First-principles data

a-InGaZnO4 with OH coverage of 6.9 nm⁻², surface In atom (bonded to 4 O; 4.3 Å below the adsorbate-free surface's top heavy atom) beside the adsorbed product of the step O-H* + O-AlMe(OiPr)* → (O)2Al(OiPr)* + CH4 (earlier: AlMe2(OiPr) monomer binds at O-H and loses Me as CH4), 0.86 nm⁻² coverage / HSE06 ΔSCF on r2SCAN+rVV10 geometries (remark: its lab check passed, but had no case like this; one small patch, and a learned potential made the glass; the surface is metastable, as it has a lower form; its calibration, in a metal, may not carry over; the product may have lower forms) / In 3d5/2 BE (vs. E_vac of the adsorbate-free surface, one-point calibration to experiment) 448.97 eV
pristine InP(110), surface In atom (bonded to 3 P, and to Si of the adsorbate; 0.2 Å below the adsorbate-free surface's top heavy atom) beside the adsorbed product of the step Si2Cl6 → SiCl3* + SiCl3* (SiCl3 = trichlorosilyl), 0.68 nm⁻² coverage / HSE06 ΔSCF on r2SCAN+rVV10 geometries (remark: its lab check passed, but had no case like this; its calibration, in a metal, may not carry over; the product may have lower forms) / In 3d5/2 BE (vs. E_vac of the adsorbate-free surface, one-point calibration to experiment) 449.28 eV